First-principles data

| compound | system | method | remark | base-10 logarithm of the zero-point-corrected forward rate in s⁻¹ at 125 °C | base-10 logarithm of the zero-point-corrected forward rate in s⁻¹ at 400 °C | log10 of the reverse-reaction rate per second with zero-point vibrational energy correction, 125 °C | log10 of the reverse-reaction rate per second with zero-point vibrational energy correction, 400 °C |
|---|---|---|---|---|---|---|---|
| a C dangling bond (backed by three Si) near the interface of SiO2 on the polar faces of 4H-SiC (model 3) | 0.8 Å into the 4H-SiC from interface 2, the C face, (000-1), of 4H-SiC against SiO2, total charge 0, reaction: C• + H2 → C-H + H | HISS + transition-state theory with a kT/h prefactor | one path at one site in one model; the same calculation in HSE06 missed its lab check | 10.6 | 11.8 | 9.2 | 10.9 |